Mg$_3$Zn$_2$CdO$_6$ (space group No. 157) / PBEsol+U / bulk modulus: 124 GPa
nickel (Ni) (space group No. 225) / DFT-LDA / net moment: 0.64 μB per atom [experimental value: saturation moment per atom = 0.6 μB (bulk)]
ScAlO3 (space group R3c) / GGA-PBEsol (remark: doubtful) / mean electron mass: 6.12 electron masses
ordered GeSe$_{0.5}$Te$_{0.5}$ (space group No. 8), uniaxial ε_[010] = +1.5%, ε$_⊥$ = 0 / r2SCAN meta-GGA / mean distance to the nearest neighbour: 2.667 Å / shortest distance from Te to its first shell of neighbours: 2.786 Å / longest distance from Te to its first shell of neighbours: 3.414 Å
RuCoAl$_2$ (space group No. 4), biaxial ε$_∥$ = +3%, (100) plane / r2SCAN meta-GGA / density of states within about 0.2 eV of the Fermi level: 0.671 states/eV per atom
MoWS$_3$Se (space group No. 6) / GFN1-xTB (tight binding) (remark: doubtful: it relaxed to a cell whose proportions differ from the given one's by over 8%) / computed band gap: 1.36 eV
In$_2$AlP$_2$As (space group No. 119) / r2SCAN meta-GGA (remark: without LO-TO splitting) / top optical phonon: 402 cm⁻¹
Zr4MnP (space group P4/mcc) / GGA-PBE / computed gap between filled and empty bands at the mesh's k-points, which can be wider than the band gap (0 if under 0.1 eV): 0.00 eV